Relaxed structures from a DFT study of these cases:
- the reaction CuCl(CO)* + H* (on O) → Cu vacancy holding 1 H + CuCl(CO)(g) at a top Cu atom (originally bonded to 1 O) on bare Cu2O(111)
- the reaction Cu* + HCl(g) + CO(g) → Cu vacancy holding 1 H + CuCl(CO)(g) at a top Cu atom (originally bonded to 1 O) on bare Cu2O(111)
- the vacancy left by removing a top Cu atom (originally bonded to 1 O) and putting 1 H in its place on bare Cu2O(111)
- the etch reaction 1/2 Cu2O(s) + HCl(g) + CO(g) → CuCl(CO)(g) + 0.5 H2O(g) of bulk Cu2O (Pn-3m)
- a top Cu atom (originally bonded to 1 O) carrying 1 Cl and 1 CO (the surface has 1 H on its O atoms) on bare Cu2O(111)

They can include metastable forms and reference structures, such as a clean host or a free molecule. Learned potentials proposed many of the starting structures, and made any amorphous part.

A slab (ClCu64HO32), relaxed in r2SCAN+rVV10 with the first 48 atoms held:
98
Lattice="11.9648 0 0 -5.9824 10.3618 0 0 0 27.5" pbc="T T F"
O 3.5 1.739 6
O 9.482 1.739 6
O 0.509 6.92 6
O 6.491 6.92 6
Cu -1.04 2.603 6.627
Cu 4.942 2.603 6.627
Cu -4.031 7.784 6.627
Cu 1.951 7.784 6.627
Cu 3.378 0.077 6.687
Cu 9.361 0.077 6.687
Cu 2.124 2.662 6.716
Cu 8.107 2.662 6.716
Cu 0.387 5.258 6.687
Cu 6.369 5.258 6.687
Cu -0.867 7.843 6.716
Cu 5.116 7.843 6.716
O 0.505 3.472 7.111
O 6.487 3.472 7.111
O -2.486 8.653 7.111
O 3.496 8.653 7.111
Cu -2.011 4.684 7.224
Cu 3.971 4.684 7.224
Cu -5.002 9.865 7.224
Cu 0.98 9.865 7.224
O -0.15 0.395 8.472
O 5.833 0.395 8.472
O -3.141 5.576 8.472
O 2.841 5.576 8.472
Cu 0.05 3.676 8.914
Cu 6.032 3.676 8.914
Cu -2.941 8.857 8.914
Cu 3.041 8.857 8.914
Cu 1.334 1.229 9.211
Cu 4.325 1.218 9.158
Cu 7.316 1.229 9.211
Cu 10.307 1.218 9.158
Cu -1.658 6.41 9.211
Cu 1.334 6.399 9.158
Cu 4.325 6.41 9.211
Cu 7.316 6.399 9.158
Cu 2.772 3.872 9.252
Cu 8.754 3.872 9.252
Cu -0.219 9.053 9.252
Cu 5.763 9.053 9.252
O 2.842 2.11 9.836
O 8.824 2.11 9.836
O -0.149 7.291 9.836
O 5.833 7.291 9.836
O -0.278 3.627 10.736
O 5.669 3.788 10.738
O -3.363 9.129 10.713
O 2.882 9.127 10.748
Cu -3.194 7.343 11.223
Cu 1.252 9.911 11.173
Cu 7.226 4.628 11.303
Cu 2.728 7.37 11.338
Cu -0.206 1.803 11.393
Cu -1.72 4.603 11.38
Cu 1.156 4.629 11.357
Cu 4.187 4.694 11.428
Cu -1.812 9.871 11.449
Cu -4.95 10.045 11.408
Cu 4.515 10.05 11.351
Cu 5.695 2.07 11.482
Cu 8.656 1.92 11.649
Cu 2.828 2.012 11.662
Cu -0.457 7.284 11.658
Cu 5.501 7.392 11.654
O 2.634 5.602 11.93
O 8.736 5.557 11.852
O 5.736 0.304 12.089
Cu 7.663 6.344 13.206
Cu -0.193 0.448 13.302
O 4.961 7.466 13.433
O 8.461 1.838 13.483
O 2.787 2.017 13.498
O -0.758 7.189 13.472
Cu 0.869 10.242 13.52
Cu 10.095 2.731 13.637
Cu 1.128 2.798 13.628
Cu -0.495 5.358 13.599
Cu 2.403 0.226 13.734
Cu 7.054 2.997 13.734
Cu 4.272 3.077 13.721
Cu 2.196 5.832 13.712
Cu 5.37 5.706 13.776
Cu -2.379 8.013 13.769
Cu 3.349 8.27 13.86
Cu 6.559 8.284 13.943
O -0.39 3.631 14.083
Cu 9.458 0.439 14.326
O 5.691 4.026 14.301
Cu 0.763 7.993 14.284
O -3.787 8.933 14.422
O 2.038 9.351 14.625
O 5.128 10.039 14.964
Cl 1.54 6.189 15.694
H 11.455 0.098 15.762

A slab (CClCu64HO33), relaxed in r2SCAN+rVV10 with the first 48 atoms held:
100
Lattice="11.9648 0 0 -5.9824 10.3618 0 0 0 27.5" pbc="T T F"
O 3.5 1.739 6
O 9.482 1.739 6
O 0.509 6.92 6
O 6.491 6.92 6
Cu -1.04 2.603 6.627
Cu 4.942 2.603 6.627
Cu -4.031 7.784 6.627
Cu 1.951 7.784 6.627
Cu 3.378 0.077 6.687
Cu 9.361 0.077 6.687
Cu 2.124 2.662 6.716
Cu 8.107 2.662 6.716
Cu 0.387 5.258 6.687
Cu 6.369 5.258 6.687
Cu -0.867 7.843 6.716
Cu 5.116 7.843 6.716
O 0.505 3.472 7.111
O 6.487 3.472 7.111
O -2.486 8.653 7.111
O 3.496 8.653 7.111
Cu -2.011 4.684 7.224
Cu 3.971 4.684 7.224
Cu -5.002 9.865 7.224
Cu 0.98 9.865 7.224
O -0.15 0.395 8.472
O 5.833 0.395 8.472
O -3.141 5.576 8.472
O 2.841 5.576 8.472
Cu 0.05 3.676 8.914
Cu 6.032 3.676 8.914
Cu -2.941 8.857 8.914
Cu 3.041 8.857 8.914
Cu 1.334 1.229 9.211
Cu 4.325 1.218 9.158
Cu 7.316 1.229 9.211
Cu 10.307 1.218 9.158
Cu -1.658 6.41 9.211
Cu 1.334 6.399 9.158
Cu 4.325 6.41 9.211
Cu 7.316 6.399 9.158
Cu 2.772 3.872 9.252
Cu 8.754 3.872 9.252
Cu -0.219 9.053 9.252
Cu 5.763 9.053 9.252
O 2.842 2.11 9.836
O 8.824 2.11 9.836
O -0.149 7.291 9.836
O 5.833 7.291 9.836
O 5.678 3.844 10.738
O -3.396 9.062 10.72
O -0.12 3.667 10.759
O 2.876 9.049 10.764
Cu -3.179 7.281 11.224
Cu 7.245 4.654 11.344
Cu 5.718 2.091 11.386
Cu -1.582 4.594 11.438
Cu 4.19 4.749 11.434
Cu -1.832 9.829 11.37
Cu 1.321 9.851 11.379
Cu -4.972 10.02 11.407
Cu 4.46 10.024 11.435
Cu -0.183 1.851 11.492
Cu 1.299 4.673 11.464
Cu 2.767 7.308 11.452
Cu 2.732 1.871 11.639
Cu 8.959 2.066 11.646
Cu -0.322 7.14 11.637
Cu 5.732 7.575 11.655
O 5.72 0.305 11.935
O -3.146 5.496 11.867
O 2.733 5.603 12.119
Cu -0.242 0.42 13.348
Cu 8.06 6.351 13.378
O 2.911 1.818 13.459
O 8.842 2.165 13.468
O -0.505 7.091 13.453
O 5.502 7.412 13.476
Cu 8.727 0.342 13.623
Cu 4.416 2.849 13.619
Cu 7.252 3.052 13.632
Cu 5.683 5.604 13.627
Cu 1.295 2.662 13.696
Cu -1.44 2.836 13.729
Cu -0.246 5.288 13.678
Cu 0.967 8.151 13.714
Cu 5.733 0.298 13.795
Cu 3.948 8.317 13.775
Cu 2.803 0.052 13.907
Cu -2.049 7.946 13.948
O 5.767 3.902 14.16
Cu 7 8.24 14.212
O -0.004 3.664 14.404
O 2.399 9.059 14.377
O -3.353 8.845 14.778
O 5.826 9.764 14.945
H -5.711 10.213 15.684
Cl 5.941 0.248 15.921
Cu 2.159 10.052 16.039
C 9.3 0.093 17.311
O 10.073 0.385 18.09

A slab (CClCu64HO33, net moment 2 μB), relaxed in r2SCAN+rVV10 with the first 48 atoms held:
100
Lattice="11.9648 0 0 -5.9824 10.3618 0 0 0 27.5" pbc="T T F"
O 3.5 1.739 6
O 9.482 1.739 6
O 0.509 6.92 6
O 6.491 6.92 6
Cu -1.04 2.603 6.627
Cu 4.942 2.603 6.627
Cu -4.031 7.784 6.627
Cu 1.951 7.784 6.627
Cu 3.378 0.077 6.687
Cu 9.361 0.077 6.687
Cu 2.124 2.662 6.716
Cu 8.107 2.662 6.716
Cu 0.387 5.258 6.687
Cu 6.369 5.258 6.687
Cu -0.867 7.843 6.716
Cu 5.116 7.843 6.716
O 0.505 3.472 7.111
O 6.487 3.472 7.111
O -2.486 8.653 7.111
O 3.496 8.653 7.111
Cu -2.011 4.684 7.224
Cu 3.971 4.684 7.224
Cu -5.002 9.865 7.224
Cu 0.98 9.865 7.224
O -0.15 0.395 8.472
O 5.833 0.395 8.472
O -3.141 5.576 8.472
O 2.841 5.576 8.472
Cu 0.05 3.676 8.914
Cu 6.032 3.676 8.914
Cu -2.941 8.857 8.914
Cu 3.041 8.857 8.914
Cu 1.334 1.229 9.211
Cu 4.325 1.218 9.158
Cu 7.316 1.229 9.211
Cu 10.307 1.218 9.158
Cu -1.658 6.41 9.211
Cu 1.334 6.399 9.158
Cu 4.325 6.41 9.211
Cu 7.316 6.399 9.158
Cu 2.772 3.872 9.252
Cu 8.754 3.872 9.252
Cu -0.219 9.053 9.252
Cu 5.763 9.053 9.252
O 2.842 2.11 9.836
O 8.824 2.11 9.836
O -0.149 7.291 9.836
O 5.833 7.291 9.836
O 5.683 3.849 10.742
O -3.396 9.066 10.724
O -0.121 3.657 10.761
O 2.881 9.044 10.764
Cu -3.186 7.283 11.222
Cu 5.722 2.096 11.391
Cu -1.582 4.591 11.439
Cu 4.192 4.744 11.449
Cu 7.252 4.653 11.351
Cu 2.769 7.299 11.441
Cu -1.829 9.838 11.368
Cu 1.327 9.855 11.371
Cu -4.979 10.024 11.397
Cu 4.464 10.029 11.43
Cu -0.195 1.835 11.489
Cu 1.293 4.669 11.471
Cu 2.78 1.898 11.642
Cu 8.945 2.08 11.647
Cu -0.321 7.124 11.636
Cu 5.734 7.521 11.66
O 5.726 0.307 11.935
O -3.141 5.503 11.873
O 2.729 5.597 12.124
Cu 11.724 0.405 13.35
Cu 8.058 6.356 13.386
O 2.952 1.824 13.462
O 8.845 2.16 13.47
O -0.512 7.078 13.453
O 5.511 7.41 13.488
Cu 8.736 0.332 13.599
Cu 4.454 2.86 13.641
Cu 1.331 2.662 13.693
Cu -1.436 2.829 13.729
Cu 7.26 3.053 13.651
Cu -0.232 5.274 13.66
Cu 5.701 5.605 13.662
Cu 0.955 8.144 13.714
Cu 3.928 8.281 13.745
Cu 5.766 0.317 13.794
Cu 2.842 0.058 13.911
Cu -2.054 7.931 13.955
O 5.792 3.913 14.218
Cu 6.999 8.255 14.227
O 0.014 3.65 14.386
O 2.398 9.049 14.357
O -3.343 8.852 14.781
O 5.871 9.766 14.96
H -5.619 10.223 15.666
Cl 5.983 0.25 15.922
Cu 2.204 10.062 16.016
C 9.393 0.125 17.233
O 10.206 0.432 17.965

A slab (CClCu64HO33), relaxed in r2SCAN+rVV10 with the first 48 atoms held:
100
Lattice="11.9648 0 0 -5.9824 10.3618 0 0 0 27.5" pbc="T T F"
O 3.5 1.739 6
O 9.482 1.739 6
O 0.509 6.92 6
O 6.491 6.92 6
Cu -1.04 2.603 6.627
Cu 4.942 2.603 6.627
Cu -4.031 7.784 6.627
Cu 1.951 7.784 6.627
Cu 3.378 0.077 6.687
Cu 9.361 0.077 6.687
Cu 2.124 2.662 6.716
Cu 8.107 2.662 6.716
Cu 0.387 5.258 6.687
Cu 6.369 5.258 6.687
Cu -0.867 7.843 6.716
Cu 5.116 7.843 6.716
O 0.505 3.472 7.111
O 6.487 3.472 7.111
O -2.486 8.653 7.111
O 3.496 8.653 7.111
Cu -2.011 4.684 7.224
Cu 3.971 4.684 7.224
Cu -5.002 9.865 7.224
Cu 0.98 9.865 7.224
O -0.15 0.395 8.472
O 5.833 0.395 8.472
O -3.141 5.576 8.472
O 2.841 5.576 8.472
Cu 0.05 3.676 8.914
Cu 6.032 3.676 8.914
Cu -2.941 8.857 8.914
Cu 3.041 8.857 8.914
Cu 1.334 1.229 9.211
Cu 4.325 1.218 9.158
Cu 7.316 1.229 9.211
Cu 10.307 1.218 9.158
Cu -1.658 6.41 9.211
Cu 1.334 6.399 9.158
Cu 4.325 6.41 9.211
Cu 7.316 6.399 9.158
Cu 2.772 3.872 9.252
Cu 8.754 3.872 9.252
Cu -0.219 9.053 9.252
Cu 5.763 9.053 9.252
O 2.842 2.11 9.836
O 8.824 2.11 9.836
O -0.149 7.291 9.836
O 5.833 7.291 9.836
O 5.668 3.852 10.732
O -3.406 9.047 10.715
O -0.13 3.68 10.757
O 2.861 9.056 10.762
Cu -3.172 7.269 11.226
Cu 7.234 4.661 11.338
Cu 5.705 2.095 11.372
Cu -1.594 4.607 11.437
Cu 4.178 4.757 11.432
Cu -1.85 9.831 11.367
Cu 1.302 9.853 11.379
Cu -4.966 10.014 11.432
Cu 4.446 10.033 11.435
Cu -0.187 1.865 11.495
Cu 1.283 4.69 11.472
Cu 2.744 7.317 11.456
Cu 2.694 1.867 11.637
Cu 8.97 2.054 11.645
Cu -0.333 7.13 11.634
Cu 5.685 7.616 11.647
O 5.699 0.311 11.925
O -3.162 5.488 11.894
O 2.726 5.61 12.122
Cu -0.248 0.436 13.354
Cu 7.987 6.378 13.354
O -0.545 7.1 13.447
O 2.868 1.833 13.459
O 8.812 2.177 13.462
O 5.397 7.419 13.457
Cu 8.652 0.361 13.645
Cu 4.372 2.867 13.585
Cu 7.221 3.065 13.608
Cu 5.618 5.615 13.584
Cu 1.25 2.674 13.696
Cu -1.464 2.842 13.712
Cu -0.269 5.3 13.68
Cu 0.916 8.17 13.723
Cu 2.677 0.055 13.844
Cu 5.706 0.331 13.783
Cu 3.867 8.344 13.789
Cu -2.089 7.969 13.919
O 5.73 3.916 14.123
Cu 6.901 8.254 14.168
O -0.042 3.677 14.413
O 2.327 9.088 14.414
O -3.439 8.84 14.711
O 5.713 9.775 14.951
H -5.836 10.21 15.705
Cl 5.873 0.311 15.913
Cu 2.078 10.071 16.075
C 9.203 0.069 17.373
O 9.971 0.314 18.173

A slab (CClCu64HO33, net moment 2 μB), relaxed in r2SCAN+rVV10 with the first 48 atoms held:
100
Lattice="11.9648 0 0 -5.9824 10.3618 0 0 0 27.5" pbc="T T F"
O 3.5 1.739 6
O 9.482 1.739 6
O 0.509 6.92 6
O 6.491 6.92 6
Cu -1.04 2.603 6.627
Cu 4.942 2.603 6.627
Cu -4.031 7.784 6.627
Cu 1.951 7.784 6.627
Cu 3.378 0.077 6.687
Cu 9.361 0.077 6.687
Cu 2.124 2.662 6.716
Cu 8.107 2.662 6.716
Cu 0.387 5.258 6.687
Cu 6.369 5.258 6.687
Cu -0.867 7.843 6.716
Cu 5.116 7.843 6.716
O 0.505 3.472 7.111
O 6.487 3.472 7.111
O -2.486 8.653 7.111
O 3.496 8.653 7.111
Cu -2.011 4.684 7.224
Cu 3.971 4.684 7.224
Cu -5.002 9.865 7.224
Cu 0.98 9.865 7.224
O -0.15 0.395 8.472
O 5.833 0.395 8.472
O -3.141 5.576 8.472
O 2.841 5.576 8.472
Cu 0.05 3.676 8.914
Cu 6.032 3.676 8.914
Cu -2.941 8.857 8.914
Cu 3.041 8.857 8.914
Cu 1.334 1.229 9.211
Cu 4.325 1.218 9.158
Cu 7.316 1.229 9.211
Cu 10.307 1.218 9.158
Cu -1.658 6.41 9.211
Cu 1.334 6.399 9.158
Cu 4.325 6.41 9.211
Cu 7.316 6.399 9.158
Cu 2.772 3.872 9.252
Cu 8.754 3.872 9.252
Cu -0.219 9.053 9.252
Cu 5.763 9.053 9.252
O 2.842 2.11 9.836
O 8.824 2.11 9.836
O -0.149 7.291 9.836
O 5.833 7.291 9.836
O 5.676 3.847 10.741
O -3.4 9.064 10.723
O -0.126 3.659 10.76
O 2.88 9.048 10.764
Cu -3.189 7.281 11.222
Cu 7.247 4.649 11.346
Cu 5.719 2.094 11.389
Cu -1.589 4.591 11.437
Cu 4.187 4.744 11.447
Cu 2.764 7.301 11.436
Cu -1.834 9.836 11.366
Cu 1.326 9.857 11.37
Cu -4.981 10.022 11.4
Cu 4.464 10.033 11.426
Cu -0.193 1.837 11.489
Cu 1.29 4.67 11.465
Cu 2.777 1.902 11.642
Cu 8.949 2.071 11.647
Cu -0.336 7.129 11.635
Cu 5.71 7.512 11.661
O 5.722 0.305 11.932
O -3.149 5.5 11.874
O 2.724 5.6 12.12
Cu 11.724 0.408 13.348
Cu 8.014 6.354 13.368
O 2.945 1.822 13.463
O 8.847 2.155 13.47
O -0.541 7.08 13.451
O 5.448 7.398 13.484
Cu 8.707 0.332 13.622
Cu 4.451 2.853 13.643
Cu 7.259 3.045 13.649
Cu 1.328 2.667 13.696
Cu -1.435 2.829 13.727
Cu -0.245 5.279 13.661
Cu 5.668 5.596 13.658
Cu 0.919 8.15 13.732
Cu 5.75 0.334 13.791
Cu 3.871 8.269 13.764
Cu 2.794 0.053 13.889
Cu -2.092 7.927 13.937
O 5.792 3.907 14.216
Cu 6.943 8.244 14.207
O 0.011 3.657 14.386
O 2.355 9.057 14.387
O -3.396 8.841 14.748
O 5.826 9.757 14.955
H -5.657 10.2 15.664
Cl 5.924 0.267 15.921
Cu 2.144 10.071 16.039
C 9.298 0.133 17.292
O 10.081 0.439 18.056

A slab (CClCu64HO33), relaxed in r2SCAN+rVV10 with the first 48 atoms held:
100
Lattice="11.9648 0 0 -5.9824 10.3618 0 0 0 27.5" pbc="T T F"
O 3.5 1.739 6
O 9.482 1.739 6
O 0.509 6.92 6
O 6.491 6.92 6
Cu -1.04 2.603 6.627
Cu 4.942 2.603 6.627
Cu -4.031 7.784 6.627
Cu 1.951 7.784 6.627
Cu 3.378 0.077 6.687
Cu 9.361 0.077 6.687
Cu 2.124 2.662 6.716
Cu 8.107 2.662 6.716
Cu 0.387 5.258 6.687
Cu 6.369 5.258 6.687
Cu -0.867 7.843 6.716
Cu 5.116 7.843 6.716
O 0.505 3.472 7.111
O 6.487 3.472 7.111
O -2.486 8.653 7.111
O 3.496 8.653 7.111
Cu -2.011 4.684 7.224
Cu 3.971 4.684 7.224
Cu -5.002 9.865 7.224
Cu 0.98 9.865 7.224
O -0.15 0.395 8.472
O 5.833 0.395 8.472
O -3.141 5.576 8.472
O 2.841 5.576 8.472
Cu 0.05 3.676 8.914
Cu 6.032 3.676 8.914
Cu -2.941 8.857 8.914
Cu 3.041 8.857 8.914
Cu 1.334 1.229 9.211
Cu 4.325 1.218 9.158
Cu 7.316 1.229 9.211
Cu 10.307 1.218 9.158
Cu -1.658 6.41 9.211
Cu 1.334 6.399 9.158
Cu 4.325 6.41 9.211
Cu 7.316 6.399 9.158
Cu 2.772 3.872 9.252
Cu 8.754 3.872 9.252
Cu -0.219 9.053 9.252
Cu 5.763 9.053 9.252
O 2.842 2.11 9.836
O 8.824 2.11 9.836
O -0.149 7.291 9.836
O 5.833 7.291 9.836
O 5.669 3.847 10.734
O -3.404 9.052 10.716
O -0.129 3.674 10.758
O 2.865 9.053 10.762
Cu -3.176 7.272 11.225
Cu 7.236 4.656 11.34
Cu 5.709 2.092 11.378
Cu -1.594 4.601 11.437
Cu 4.181 4.755 11.431
Cu -1.845 9.829 11.369
Cu 1.308 9.853 11.377
Cu -4.968 10.015 11.426
Cu 4.452 10.03 11.432
Cu -0.186 1.859 11.493
Cu 1.287 4.682 11.469
Cu 2.753 7.313 11.451
Cu 2.707 1.87 11.638
Cu 8.966 2.056 11.645
Cu -0.341 7.136 11.634
Cu 5.697 7.595 11.65
O 5.705 0.307 11.93
O -3.161 5.489 11.886
O 2.727 5.607 12.119
Cu -0.248 0.428 13.352
Cu 8.002 6.369 13.359
O -0.55 7.099 13.448
O 2.881 1.83 13.459
O 8.825 2.165 13.465
O 5.421 7.407 13.463
Cu 8.673 0.347 13.633
Cu 4.388 2.858 13.6
Cu 7.233 3.051 13.618
Cu 5.635 5.603 13.6
Cu 1.265 2.675 13.695
Cu -1.457 2.839 13.722
Cu -0.269 5.3 13.68
Cu 0.917 8.159 13.722
Cu 5.717 0.325 13.788
Cu 3.882 8.324 13.785
Cu 2.701 0.056 13.864
Cu -2.093 7.965 13.931
O 5.746 3.905 14.141
Cu 6.92 8.246 14.181
O -0.03 3.677 14.409
O 2.339 9.072 14.398
O -3.428 8.845 14.735
O 5.729 9.764 14.947
H -5.822 10.201 15.701
Cl 5.889 0.288 15.918
Cu 2.1 10.069 16.055
C 9.249 0.102 17.322
O 10.037 0.379 18.092

A slab (CClCu64HO33, net moment 2 μB), relaxed in r2SCAN+rVV10 with the first 48 atoms held:
100
Lattice="11.9648 0 0 -5.9824 10.3618 0 0 0 27.5" pbc="T T F"
O 3.5 1.739 6
O 9.482 1.739 6
O 0.509 6.92 6
O 6.491 6.92 6
Cu -1.04 2.603 6.627
Cu 4.942 2.603 6.627
Cu -4.031 7.784 6.627
Cu 1.951 7.784 6.627
Cu 3.378 0.077 6.687
Cu 9.361 0.077 6.687
Cu 2.124 2.662 6.716
Cu 8.107 2.662 6.716
Cu 0.387 5.258 6.687
Cu 6.369 5.258 6.687
Cu -0.867 7.843 6.716
Cu 5.116 7.843 6.716
O 0.505 3.472 7.111
O 6.487 3.472 7.111
O -2.486 8.653 7.111
O 3.496 8.653 7.111
Cu -2.011 4.684 7.224
Cu 3.971 4.684 7.224
Cu -5.002 9.865 7.224
Cu 0.98 9.865 7.224
O -0.15 0.395 8.472
O 5.833 0.395 8.472
O -3.141 5.576 8.472
O 2.841 5.576 8.472
Cu 0.05 3.676 8.914
Cu 6.032 3.676 8.914
Cu -2.941 8.857 8.914
Cu 3.041 8.857 8.914
Cu 1.334 1.229 9.211
Cu 4.325 1.218 9.158
Cu 7.316 1.229 9.211
Cu 10.307 1.218 9.158
Cu -1.658 6.41 9.211
Cu 1.334 6.399 9.158
Cu 4.325 6.41 9.211
Cu 7.316 6.399 9.158
Cu 2.772 3.872 9.252
Cu 8.754 3.872 9.252
Cu -0.219 9.053 9.252
Cu 5.763 9.053 9.252
O 2.842 2.11 9.836
O 8.824 2.11 9.836
O -0.149 7.291 9.836
O 5.833 7.291 9.836
O 5.678 3.847 10.741
O -3.399 9.065 10.723
O -0.125 3.658 10.761
O 2.879 9.046 10.764
Cu -3.188 7.282 11.222
Cu 7.248 4.651 11.347
Cu 5.72 2.095 11.391
Cu -1.587 4.591 11.438
Cu 4.189 4.744 11.447
Cu 2.765 7.3 11.437
Cu -1.832 9.837 11.366
Cu 1.325 9.856 11.371
Cu -4.982 10.022 11.399
Cu 4.462 10.032 11.428
Cu -0.194 1.836 11.489
Cu 1.292 4.668 11.467
Cu 2.782 1.903 11.642
Cu 8.948 2.076 11.647
Cu -0.331 7.126 11.635
Cu 5.718 7.513 11.661
O 5.723 0.305 11.935
O -3.147 5.502 11.873
O 2.726 5.598 12.121
Cu 11.723 0.407 13.349
Cu 8.03 6.355 13.375
O 2.95 1.823 13.463
O 8.846 2.157 13.47
O -0.531 7.079 13.452
O 5.47 7.402 13.486
Cu 8.72 0.33 13.605
Cu 4.455 2.855 13.644
Cu 1.33 2.664 13.694
Cu -1.436 2.829 13.727
Cu 7.259 3.047 13.651
Cu -0.241 5.277 13.662
Cu 5.68 5.599 13.661
Cu 0.932 8.147 13.725
Cu 5.76 0.331 13.794
Cu 3.891 8.273 13.755
Cu 2.812 0.055 13.897
Cu -2.079 7.929 13.943
O 5.794 3.91 14.221
Cu 6.962 8.249 14.215
O 0.012 3.653 14.385
O 2.37 9.054 14.373
O -3.377 8.845 14.759
O 5.842 9.763 14.958
H -5.642 10.213 15.664
Cl 5.953 0.265 15.923
Cu 2.176 10.085 16.021
C 9.366 0.167 17.232
O 10.18 0.487 17.957

A slab (CClCu64HO33), relaxed in r2SCAN+rVV10 with the first 48 atoms held:
100
Lattice="11.9648 0 0 -5.9824 10.3618 0 0 0 27.5" pbc="T T F"
O 3.5 1.739 6
O 9.482 1.739 6
O 0.509 6.92 6
O 6.491 6.92 6
Cu -1.04 2.603 6.627
Cu 4.942 2.603 6.627
Cu -4.031 7.784 6.627
Cu 1.951 7.784 6.627
Cu 3.378 0.077 6.687
Cu 9.361 0.077 6.687
Cu 2.124 2.662 6.716
Cu 8.107 2.662 6.716
Cu 0.387 5.258 6.687
Cu 6.369 5.258 6.687
Cu -0.867 7.843 6.716
Cu 5.116 7.843 6.716
O 0.505 3.472 7.111
O 6.487 3.472 7.111
O -2.486 8.653 7.111
O 3.496 8.653 7.111
Cu -2.011 4.684 7.224
Cu 3.971 4.684 7.224
Cu -5.002 9.865 7.224
Cu 0.98 9.865 7.224
O -0.15 0.395 8.472
O 5.833 0.395 8.472
O -3.141 5.576 8.472
O 2.841 5.576 8.472
Cu 0.05 3.676 8.914
Cu 6.032 3.676 8.914
Cu -2.941 8.857 8.914
Cu 3.041 8.857 8.914
Cu 1.334 1.229 9.211
Cu 4.325 1.218 9.158
Cu 7.316 1.229 9.211
Cu 10.307 1.218 9.158
Cu -1.658 6.41 9.211
Cu 1.334 6.399 9.158
Cu 4.325 6.41 9.211
Cu 7.316 6.399 9.158
Cu 2.772 3.872 9.252
Cu 8.754 3.872 9.252
Cu -0.219 9.053 9.252
Cu 5.763 9.053 9.252
O 2.842 2.11 9.836
O 8.824 2.11 9.836
O -0.149 7.291 9.836
O 5.833 7.291 9.836
O 5.625 3.822 10.742
O -3.446 9.047 10.712
O -0.125 3.668 10.753
O 2.862 9.073 10.771
Cu 7.206 4.629 11.298
Cu -3.228 7.279 11.264
Cu 4.46 10.08 11.338
Cu 5.639 2.072 11.386
Cu -1.612 4.581 11.388
Cu 1.29 4.683 11.439
Cu 4.135 4.725 11.443
Cu -1.88 9.817 11.356
Cu 1.291 9.882 11.364
Cu -4.999 10.042 11.418
Cu -0.19 1.849 11.47
Cu 2.784 7.346 11.493
Cu 2.684 1.887 11.636
Cu -0.449 7.216 11.638
Cu 5.563 7.317 11.649
Cu 8.868 2.14 11.652
O 8.785 5.475 11.815
O 5.666 0.288 11.941
O 2.697 5.629 12.118
Cu 11.641 0.435 13.327
Cu 7.84 6.095 13.333
O 5.162 7.252 13.438
O 2.725 1.734 13.456
O 8.727 2.325 13.468
O -0.685 7.183 13.455
Cu 4.229 2.773 13.645
Cu 8.4 0.543 13.713
Cu 1.169 2.668 13.718
Cu -1.524 2.923 13.722
Cu 7.154 3.252 13.652
Cu -0.365 5.385 13.668
Cu 5.677 0.502 13.789
Cu 5.464 5.502 13.822
Cu 0.771 8.252 13.758
Cu 3.712 8.351 13.79
Cu -3.574 10.331 13.829
Cu -2.317 7.905 13.882
Cu 6.714 8.022 14.086
O 2.188 9.213 14.231
O -0.08 3.759 14.375
O 5.557 3.787 14.411
O -3.709 8.738 14.652
O 5.136 9.592 14.707
H 4.924 9.951 15.576
Cl 5.535 0.853 15.898
Cu 6.24 3.021 16.062
C 7.133 3.65 17.449
O 7.747 4.028 18.327
